Computed values

With r2SCAN meta-GGA, we obtain for the (1 1 0) surface of Mg3VRh4 (P4/mmm) (film 10.8 angstroms in thickness) a magnetic moment per atom of 0.08 μB per atom.
Calculations on the (001) surface of SmScSi (I4/mmm) (7.8 Å film) with GGA-PBEsol yield a magnetic moment per atom of 1.98 μB per atom.
With HSE06 hybrid DFT, we obtain for the (0 0 1) surface of Cr4AlTe8 (F-43m) (film 11.1 angstroms in thickness) a magnetic moment per atom of 0.86 μB per atom.
Calculations on an ultrathin sheet of FeTa2S6 (C2/m) (number of layers: 1) with HSE06 hybrid DFT yield a magnetic moment per atom of 0.22 μB per atom.
With HISS, we obtain for the (11-20) surface of Cr2TaNbC4 (R-3m) (7.7 Å film) a magnetic moment per atom of 0.63 μB per atom.
With r2SCAN+SOC, we obtain for CrFe3Ir4 (I4/mmm) (remark: doubtful) a magnetic moment per atom of 0.85 μB per atom.
Calculations on the (0 1 0) surface of Cr2Ag2SbS6 (C2/m) (film 16.1 angstroms in thickness) with LDA+U yield a magnetic moment per atom of 0.45 μB per atom.
Calculations on a (0001) film of Fe (about 8 Å thick, with Ag for the outermost Fe) with r2SCAN meta-GGA yield a magnetic moment per atom of 1.32 μB per atom.
Calculations on the (1 1 1) surface of fcc NpH2 (film 11.8 angstroms in thickness) with rVV10 (remark: not the ground state) yield a magnetic moment per atom of 1.33 μB per atom.
Calculations on a sheet of ErHCl (R-3m) (1 layer) with r2SCAN+D3(BJ) yield a magnetic moment per atom of 0.95 μB per atom.
With HSE06 hybrid DFT, we obtain for a (110) film of Ti2CO (about 8 Å thick, with V for the outermost Ti) (remark: doubtful: the result may owe much to the strain of another method's geometry) a magnetic moment per atom of 0.40 μB per atom.
With rev-vdW-DF2, we obtain for MnS2 (P63mc) a magnetic moment per atom of 0.94 μB per atom.
With MVS, we obtain for the (0 1 0) surface of monoclinic SmNbO4 (film 5.5 angstroms in thickness) a magnetic moment per atom of 0.83 μB per atom.
With HISS, we obtain for a thin (0001)-oriented layer of Fe7Ni2 (parent-cubic {111} orientation, thickness of about 7 Å, with replacement of the outermost iron by ruthenium) a magnetic moment per atom of 2.29 μB per atom.
Calculations on Cs2SrMnBr6 (P-3m1) with WC yield a magnetic moment per atom of 0.50 μB per atom.
With GGA-PBEsol, we obtain for LaCrOSe2 (C2/m) a magnetic moment per atom of 0.60 μB per atom.